| formula | symmetry | case | theory | remark | result |
|---|---|---|---|---|---|
| (100) orthorhombic Ga2AlAs2Sb surface | Pmn21 | 8.2 Å film | DFT (LDA) | - | electron affinity χ 4.17 eV |
| monoclinic Ge2BiSbTe5 | Cm | - | DFT-PBEsol | - | shortest interatomic distance 2.745 angstrom |
| tetragonal Ge8CoSi23 | I-42m | - | DFT-r2SCAN | doubtful | highest spin moment of any atom 0.754 μB |
| alpha-NaFeO2-type NaInO2 | R-3m | V_Na[0], under +2.4% of biaxial strain in the (0001) plane (on the ordered crystal's own axes), 28-atom cell, from the pure elements | DFT-PBE | - | formation energy 3.95 eV |
| (100) tetragonal BaCu2As2 surface | I4/mmm | 8.4 Å film | DFT-PBEsol | - | calculated Eg 0.00 eV |
| triclinic MoTe4Br | P-1 | isolated sheet, 1 layer | DFT-HSE06 | - | calculated Eg^dir 1.644 eV |
| trigonal Nb3C2I | P-3m1 | I_Nb[0] (6-fold site), 24-atom cell | DFT-PBEsol | - | average nearest-neighbor outward relaxation at the defect site 0.004 angstrom; largest displacement of a host atom 0.090 angstrom |
| rhombohedral Ga3AlP2As2 | R3m | - | PET-OMat-S (machine-learned potential) | - | volume per atom 22.2 Å³ per atom |
| W2C | P-31m | S substituting for C (site 1 of 2), 1 in 9 | DFT-PBE | - | ΔE_sub 2.66 eV |
| monoclinic In2GaAlO6 | Cm | - | DFT-PBEsol | - | frequency of the highest optical mode at Γ in the computed cell 746.4 cm^-1 |
| sulvanite-type Cu3TaS4 | - | I_S, 1 in 16 | DFT-r2SCAN | - | total magnetic moment per cell 1 μB; highest spin moment of any atom 0.427 μB |
| MoWO6 | P4mm | - | DFT-r2SCAN | doubtful: it includes the strain energy of another functional's geometry | alloy formation enthalpy from the P4/nmm parent compounds WO3 and MoO3 1.372 meV atom⁻¹ |